[optB88-vdW] WSi2 [Fm-3m]: calculated energy gap = 0.00 eV [experimental value: WSi2 (hexagonal, P6222): band gap 0.4 eV (film, thermal gap from intrinsic region above 800 K, metastable phase, sheet resistivity vs temperature)]
[HSE06@PBE] ordered Cd0.5Mg0.5Te [P3m1]: calculated energy gap = 2.11 eV
[HSE06@PBE] ordered In0.5Ga0.5Se0.5Te0.5 [R3m], -1.5% biaxial strain in the (0001) plane: calculated energy gap = 1.12 eV
[DFT-PBEsol] ScYN2 [P4/mmm], -4.5% uniaxial strain along [100]: calculated energy gap = 0.00 eV